Within DFT (r2SCAN), trigonal La2Y2Al2O9 (space group P3m1) is found to have a cell volume per atom of 13.0 A^3/atom.

triclinic Li2Al2SiGe3O12 (space group P1) (uniaxial strain ε = -1.6% along [100]) was studied in DFT (PBE), where its cell volume per atom equals 10.7 A^3/atom.

HfCd2 (space group P63/mmc) (+1% biaxial strain in the (0001) plane) was studied in DFT (PBEsol), where its strain component in the direction normal to (0001) equals -0.732 %.

orthorhombic Pb2ZrNbO6 (space group Pmm2) was studied in DFT (PBE), where its cell volume per atom equals 14.4 A^3/atom.